nickel monoaluminide in Pm-3m, (6 5 -1) free surface, stepped surface with (110) terraces, unreconstructed | PBEsol (remark: not checked against measurements) | vacuum work function: 4.72 eV
amorphous InGaZnO4, O atom (bonded to 1 In, 1 Ga and 1 Zn; 3.21 Å from the defect) at interstitial H (charge -1; as H on metal; nearest metals In at 1.9 Å, In at 2.0 Å, Ga at 3.2 Å, Ga at 3.3 Å and Ga at 3.4 Å) | HSE06 on r²SCAN geometries (remark: such values missed their lab check; a learned potential made the glass; usually not the lowest form at this charge; includes a lasting rearrangement of the glass) | ¹⁷O quadrupolar coupling constant C_Q: 5.43 MHz
RbAu3Ga2 in Pnma, crystal structure from r²SCAN, cell edges b, c, a in order of increasing length | HSE06 + Boltzmann transport with a constant mean free path (remark: not checked against measurements) | relative resistivity change in a transverse magnetic field (orbital effect, averaged over three axes, B times mean free path of 100 T nm): 3.0 % | relative resistivity change in a transverse magnetic field (orbital effect, averaged over three axes, B times mean free path of 1000 T nm): 66 % | longitudinal orbital MR ratio [ρ(B) − ρ(0)]/ρ(0) at Bℓ = 100 T nm, three-axis mean: 1.8 % | longitudinal orbital MR ratio [ρ(B) − ρ(0)]/ρ(0) at Bℓ = 1000 T nm, three-axis mean: 26 %
Mg-substituted polar orthorhombic HfO2 with Mg on 3.12% of cation sites and 1.56% of the O sites vacant to compensate it, (111) layer biaxially strained by 0%, one Hf31MgO63 quasirandom cell, no configurational averaging | r²SCAN+rVV10 | effective CN of Mg: 5.6 | d_mean(Mg), bond length: 2.106 Å | effective CN of Hf: 6.7 | d_mean(Hf), bond length: 2.128 Å | effective CN of O: 3.4 | d_mean(O), bond length: 2.127 Å
PbTaS2 in P63/mmc, structure optimized with r2SCAN | LAK + Boltzmann transport with a constant relaxation time (remark: the same calculation in r2SCAN missed its lab check on Hall coefficients for a constant mean free path; may not be converged; so anisotropic that a polycrystal's value can lie far from the mean) | ordinary low-field Hall coefficient RH for B ∥ a at 295 K (negative for electrons): 2.36 ×10⁻¹⁰ m³/C | initial slope dρ_H/dB of the ordinary Hall resistivity at 295 K for B ∥ c (negative if electron-like): 0.672 ×10⁻¹⁰ m³/C | direction-averaged ordinary low-field Hall coefficient RH at 295 K (negative for electrons): 1.79 ×10⁻¹⁰ m³/C
H2O2 + In(OH)2(OIn(OH)2(H2O))(H2O) → In(OH)2(OOH)(H2O) + In(OH)3(H2O) in aqueous solution, 1 M undissociated species in pure water, implicit solvent only | r²SCAN-D4/SMD//B3LYP-D4 (remark: checked against only a few measurements) | Gibbs free energy of reaction at 25 °C: 45.9 kJ/mol
α-cristobalite SiO2(101) with 4.9 OCH3 per nm², reaction OMe* + aniline → NHPh* + MeOH, 1.63 nm² cell | r²SCAN+rVV10 (remark: this method missed its lab check on barriers) | ΔE‡ (from the adsorbed state): 1.95 eV | ETS − E(separated reactants): 1.31 eV
loss of a C atom from CCHCHCHC* to the Ru(10-11) surface, leaving CHCHCHC* + C* | rev-vdW-DF2 | r‡(C–C), breaking bond: 2.12 Å | transition-state imaginary-mode wavenumber with immobile slab atoms, sign dropped: 363 1/cm | Q_ads^TS (Bader, net): -1.27 e | E_ZPE(TS) − E_ZPE(IS): -0.07 eV